Cu2Au3Sn (Cmmm), same cell size and shape as Cu2In3Sn | r2SCAN | avg. NN distance r_NN 2.738 angstrom | ⟨d_NN⟩ (Au site, 12-fold coordination) 3.133 angstrom
full-Heusler MnCo2Al, -1.5% equibiaxial strain in (001) | r2SCAN | theoretical E_g 0.00 eV
C4H12I2CuN20 (P4nc) | r2SCAN+D3(BJ) | crystal density 2.300 g cm⁻³ | avg. NN distance r_NN 1.246 angstrom | lattice parameter along the a axis 9.680 angstrom | lattice constant c 10.13 angstrom | average first-shell bond length around the I site 2.809 angstrom
Pt2PdCo3 (P3m1) | SevenNet-l3i5 (machine-learned potential) | C44 16.14 GPa | ν_H 0.416 | speed of sound (longitudinal, polycrystalline) 4.212 km/s | aggregate shear-wave velocity V_S 1.597 km/s | elastic-constant Debye temperature T_D 225.3 K
C7H4Cl2Se (P21/m) | rVV10 | theoretical E_g 0.86 eV
AuAsSe4 (C2/c) | PBEsol | formation energy per atom 0.06 eV atom⁻¹
BiOF (R-3m), same cell size and shape as HoOF | r2SCAN | Voigt–Reuss–Hill shear modulus 41.07 GPa | E_VRH 116.4 GPa | C11 291.1 GPa | C12 203.2 GPa | C13 201.4 GPa
Ir2RhCu21 (P2/m) | HSE12 | theoretical E_g 0.00 eV
CrPt4AuP (P4/mmm) | vdW-DF2 | magnetization M 0.56 Bohr magnetons per atom
Co2CrS4 (I-42m) | HSE06 (remark: doubtful) | maximum site-projected spin moment 2.283 Bohr magnetons
Ti4VGa3 (I4/mmm) | HSE06 | volume per atom 15.3 Å³/atom
ordered Ag2Ga2.5Al0.5 (P4/mmm) | MS-B86bl (remark: doubtful: it includes the strain energy of another functional's geometry) | formation energy per atom -0.01 eV atom⁻¹